transition-state theory on rev-vdW-DF2//r2SCAN+rVV10 predicts that the ligand transfer F* + SiH4 → H* + SiH3F, which hands H to a top Hf atom (originally bonded to 5 F and 3 O) on F-covered monoclinic HfO2(-111), 18.3 F atoms/nm² (1.31 nm² cell) (remark: r2SCAN+rVV10 missed its lab check on barriers; the products lie above the transition state; the starting site has a lower form; the surface is metastable, as it has a lower form) has a log10 of the rate in s⁻¹ at which a free site reacts over the barrier with the gas at 1 Torr, 150 °C of -9.4, a log10 of the rate in s⁻¹ at which a free site reacts over the barrier with the gas at 1 Torr, 250 °C of -7.2, a log10 of the rate in s⁻¹ at which a free site reacts over the barrier with the gas at 1 Torr, 350 °C of -5.7, a log10 of the rate constant (s⁻¹) from the adsorbed state at 150 °C of -1.8 and a log10 of the rate constant (s⁻¹) from the adsorbed state at 250 °C of 0.6.
transition-state theory on r2SCAN+rVV10 predicts that the reaction Sb(CH3)3(g) → Sb(CH3)2* + CH3* (dissociative adsorption) at the two atoms of one dimer (bare Ge and bare Ge) on hydrogen-passivated (2×1) reconstruction of the germanium (001) surface, outside the reaction site (2.56 nm² cell) (remark: this method missed its lab check on barriers; one fragment hasn't reached its own site) has a decadic logarithm of the rate per available site in 1/s, from the gas phase over the barrier, at 1 Torr and 300 °C of -1.5, a decadic logarithm of the rate per available site in 1/s, from the gas phase over the barrier, at 1 Torr and 400 °C of -1.2, a decadic logarithm of the rate per available site in 1/s, from the gas phase over the barrier, at 1 Torr and 500 °C of -0.9, a log10 of the rate constant in s⁻¹ from the adsorbed state at 300 °C of -1.3, a log10 of the rate constant in s⁻¹ from the adsorbed state at 400 °C of 0.8 and a log10 of the rate constant in s⁻¹ from the adsorbed state at 500 °C of 2.3.
transition-state theory on r2SCAN+rVV10 gives the ligand transfer F* + Zn(CH3)2 → CH3* + ZnF(CH3), which hands CH3 to a top Zr atom (originally bonded to 6 F) on (-111)-oriented β-ZrF4 surface (1.80 nm² cell) (remark: this method missed its lab check on barriers; the products lie above the transition state) a log10 of the rate in s⁻¹ at which a free site reacts over the barrier with the gas at 1 Torr, 150 °C of -0.7, a log10 of the rate in s⁻¹ at which a free site reacts over the barrier with the gas at 1 Torr, 250 °C of -0.3, a log10 of the rate in s⁻¹ at which a free site reacts over the barrier with the gas at 1 Torr, 350 °C of -0.1, a log10 of the rate constant (s⁻¹) from the adsorbed state at 150 °C of 4.1, a log10 of the rate constant (s⁻¹) from the adsorbed state at 250 °C of 5.5 and a log10 of the rate constant (s⁻¹) from the adsorbed state at 350 °C of 6.5.
transition-state theory on RPBE//r2SCAN+rVV10 predicts that the reaction O-ZnMe* + H → O-Zn(CH2)* + H2 (hydrogen abstraction by a radical; following O-H* + ZnMe2 → O-ZnMe* + CH4; the grafted Zn is bonded to one O of the surface) on hydroxylated α-cristobalite SiO2(101) with 4.9 single silanols per nm² (1.63 nm² cell) (remark: not checked against measurements) has a decadic logarithm of the rate per available site in 1/s, from the gas phase over the barrier, at 1 Torr and 100 °C of 1.2, a decadic logarithm of the rate per available site in 1/s, from the gas phase over the barrier, at 1 Torr and 200 °C of 1.9, a decadic logarithm of the rate per available site in 1/s, from the gas phase over the barrier, at 1 Torr and 300 °C of 2.4 and a decadic logarithm of the rate per available site in 1/s, from the gas phase over the barrier, at 1 Torr and 400 °C of 2.7.